Calculated properties

AK13 predicts that rhombohedral Lu2ScBiO6 [R3, #146] has an average ε_∞ of 4.610, an isotropically averaged refractive index n(λ → ∞) of 2.147 and a linear birefringence (e-ray index minus o-ray index) of -0.053. hybrid DFT (HSE06) predicts that tetragonal Ba5In [P4/mmm, #123] (remark: without LO-TO splitting) has a highest optical phonon frequency at Γ of 80 cm⁻¹. GW (G0W0@r2SCAN) gives monoclinic Zn2Cd2Se3Te [Pm, #6] a calculated direct band gap of 1.250 eV. hybrid DFT (HSE06) gives Sr2AlAsO6 [Fm-3m] (+2% uniaxial strain along [111], other dimensions held) a calculated direct band gap of 3.031 eV. HSE12s predicts that tetragonal CuIn3As2S2 [P-4m2, #115] has a calculated direct band gap of 0.799 eV, a VRH shear modulus G of 28.52 GPa, a Hill Young's modulus E_H of 74.21 GPa, an elastic constant C11 of 113.4 GPa, an elastic constant C12 of 29.45 GPa and an elastic constant C13 of 49.25 GPa. MACE-MPA-0 (machine-learned potential) predicts that tetragonal BaAu2Sn2 [I4/mmm, #139] (+4.5% [110]/[001] shear strain) has a lowest optical-branch frequency at the BZ center (negative for an imaginary mode) of 36.76 cm⁻¹. LDA+U gives CdI2-type vanadium diiodide a net spin moment of 1.0 Bohr magnetons per atom. OFR2 gives hexagonal Ti4AuAsN2 [P-6m2, #187] (remark: doubtful: it includes the strain energy of another functional's geometry) a ΔE_f of -1.3 eV/atom.